Q: What does r2SCAN give for substitutional C on the N site in the TiN(001)/m-ZrO2(010)/TiN(001) MIM stack, O-rich by 5.5 per nm² (outermost electrode layer at interface 1, site coordinated by 5 Ti, 9.2×10¹³ cm⁻²) (remark: one site in one model; not checked against measurements)?
A: The energy of formation with respect to graphite and isolated N2 molecules, with the Fermi level set by the electrode is 2.38 eV.

Q: What does r2SCAN give for V_O in W(110)/a-HfO2/W(110) (interface 2, 1.3 Å from the electrode's outermost plane, site bonded to 1 Hf and 3 W, 8.8×10¹³ /cm²) (remark: one site in one model; not checked against measurements)?
A: The E_f at the electrode's EF (O2 molecule reference) is 4.29 eV, the ΔE_scav for O from this site to an interstitial position in the bulk-like part of the electrode (< 0 favourable) is 4.47 eV and the ΔE_seg of O from this site to the nearer interface (negative = favourable) is -0.64 eV.

Task: estimate the PBEsol result for hydrogen on oxygen's site in a stack of monoclinic HfO2(001) sandwiched between TaN(001) electrodes (interface 1, 2.3 Å from the electrode's outermost plane, site bonded to 2 Hf and 1 Ta, 7.5×10¹³ /cm²) (remark: one site in one model; the defect moves or rebonds away from this site; includes a wider rearrangement of the stack; not checked against measurements).
Answer: formation energy at the Fermi energy of the electrode, using H2 and O2 molecules as chemical potential references 5.03 eV

Task: estimate the HSE06 result for an O vacancy in a stack of monoclinic HfO2(010) between TiN(001) electrodes with 3.7 more O per nm² (2.0 Å from the electrode's outer plane at interface 2, at a site bonded to 2 Hf + 1 Ti, 9.4×10¹³ per cm²) (remark: one site in one model; the defect moves or rebonds away from this site; includes another atom's leaving its site; includes a wider rearrangement of the stack; not checked against measurements).
Answer: E_f at the electrode's EF (O2 molecule reference) 4.10 eV, energy of O uptake by the electrode from this site onto an interior N site, the N relocating towards or into the interface (negative when downhill) 5.12 eV, O scavenging energy, site to pre-existing electrode N vacancy (negative if favorable) 0.29 eV and ΔE_seg of O from this site to the nearer interface (negative = favourable) 1.86 eV

Q: What does LAK give for substitutional La at the Hf site in amorphous HfO2 between two Pt(111) electrodes (distance 2.6 Å to the electrode's outermost atomic plane, interface 1, bonds to 6 O, 9.9×10¹³ cm⁻²) (remark: one site in one model; includes another atom's leaving its site; includes a wider rearrangement of the stack; run without spin; not checked against measurements)?
A: The E^f(EF = EF,electrode) with μ_La from dhcp La and μ_Hf from hcp Hf is 2.01 eV.

Task: estimate the LAK result for C-for-O substitution in the Mo(110)/a-SiO2/Mo(110) stack (excess O: 1.8 nm⁻²) (interface 1, 1.4 Å from the electrode's outermost plane, site bonded to 2 Mo and 1 Si, 8.9×10¹³ /cm²) (remark: one site in one model; includes a wider rearrangement of the stack; not checked against measurements).
Answer: energy of formation with respect to graphite and isolated O2 molecules, with the Fermi level set by the electrode 3.70 eV

Q: What does LAK give for interstitial H in a stack of amorphous Al2O3 between Mo(110) electrodes with 6.2 more O per nm² (3.3 Å inside the electrode from interface 1, 8.9×10¹³ per cm²) (remark: one site in one model; not checked against measurements)?
A: The E_f at the electrode's EF (H2 molecule reference) is 0.49 eV.

Q: What does LAK give for hydrogen on oxygen's site in a stack of monoclinic HfO2(001) sandwiched between Ti3AlC(001) electrodes (interface 1, 1.6 Å from the electrode's outermost plane, site bonded to 2 Hf and 1 Ti, 7.5×10¹³ /cm²) (remark: one site in one model; far spins add noise; not checked against measurements)?
A: The formation energy at the Fermi energy of the electrode, using H2 and O2 molecules as chemical potential references is 4.45 eV.